Simulation summary

## Ag2HgPbSe4 in Pmn21, No. 31
SevenNet-0 (machine-learned potential) results
Hill-averaged shear modulus G_H: 6.19 GPa
E_Hill: 17.69 GPa
Hill-averaged Poisson ratio: 0.428
polycrystalline longitudinal sound velocity: 2.766 km/s
polycrystalline shear wave velocity: 0.979 km/s
θ_D from the mean sound velocity: 106.4 K

## LiScRhPt in F-43m, No. 216
r²SCAN results
E_f: -0.86 eV per atom